Computed values

We ran r²SCAN+rVV10 with HSE06 band edges on the point defect N_{Se} in tetragonal AgMg2AlSe4 (I-42m) (remark: further charges may be stable) and found that its zero phonon line (electron capture at charge 0) is 2.17 eV, its relaxation energy (electron capture at charge 0) is 0.31 eV, its mean phonon energy (electron capture at charge 0) is 44 meV, its lower bound on the Huang Rhys factor (electron capture at charge 0) is 7.2, its classical barrier to nonradiative capture (electron capture at charge 0) is 2.75 eV and its emission peak if radiative (electron capture at charge 0) is 1.86 eV.

We ran r2SCAN meta-GGA on one chromium and one scandium atom with their lattice sites swapped in hexagonal ScCrC2 (P6_3/mmc) (charge: 0) and found that its energy to exchange two nearby atoms is 2.42 eV.

We ran r2SCAN meta-GGA on a randomly substituted solid solution of Cu3As0.25Fe0.75S4 (I-42m) and found that its mean sizes of spin moments in atomic spheres (Cu) is 0.12 μB and its mean sizes of spin moments in atomic spheres (Fe) is 3.28 μB.

When the (010) surface of Cd3Se2S (Cc) (ending in Cd2SeS over Cd2SeS, from the bulk band edges) is calculated with r²SCAN+rVV10, the ionization energy is 6.10 eV.

When O migration by the interstitial mechanism in C (diamond-cubic, charge 0) is calculated with RPA+ on HSE06's orbitals (remark: HSE06's own value at that k-point differs by 0.53 eV from that with the cell's usual sampling, so the defect's levels disperse or its state differs), the migration barrier (in all three dimensions) is 3.22 eV.

We ran r²SCAN+rVV10 with HSE06 band edges on the point defect Ho_{In} in triclinic ZnIn2TeSe3 (P1) (1a site (0.26, 0.77, 0.51), most favorable growth conditions for the defect) and found that its formation energy with Fermi level in mid gap is 1.47 eV.

When an orthorhombic La6SnP4(010) slab (Cmcm) (outermost layer Sn (out of LaSn), subsurface 2 La, La (out of LaSn) and 2 P) is calculated with r²SCAN+rVV10, the surface energy is 1.44 J/m².

When the As_{Si}–As_{Si} complex in 4H-carborundum is calculated with HSE06 hybrid DFT (remark: a level of As_Si–As_Si(0) may be missing), the binding energy (positive if they attract) (Fermi level at the conduction band's bottom) is -0.19 eV and the binding energy (positive if they attract) (between neutral defects) is -0.19 eV.

We ran r²SCAN+rVV10 on a randomly substituted solid solution of Ga0.25B0.75N (P6_3/mmc) (remark: The cell didn't keep the structure that is given, since its atoms moved up to 1.3 Å from their sites, so its values are those of a distorted form) and found that its volume is 10.0 Å³ per atom.

When the Ca_{Hf}–C_{O} complex in monoclinic hafnium(IV) oxide is calculated with HSE06 hybrid DFT (remark: the host may rearrange around C_O–Ca_Hf(+4); the host may rearrange around C_O(+6); C_O(+6) may not be converged; the host may rearrange around Ca_Hf(0)), the binding energy (positive if they attract) (Fermi level at the host's own trapped hole's level) is 1.18 eV.

We ran r²SCAN with HSE06 band edges on Mg on Na's site in Na2HfSi2O7 (P-1) (site 2i at 0.26 0.15 0.51, in the growth that favours it most) (remark: further charges may be stable) and found that its formation energy with Fermi level at valence band top (charge +1) is -3.00 eV and its formation energy with Fermi level at valence band top (charge -1) is 9.73 eV.

When the point defect Pm_{Pd} in orthorhombic BaPdS2 (Cmcm) (under the most favorable growth conditions for the defect) is calculated with r²SCAN+rVV10 with HSE06 band edges (remark: further charges may be stable), the formation energy with Fermi level at valence band top (charge +1) is 1.20 eV.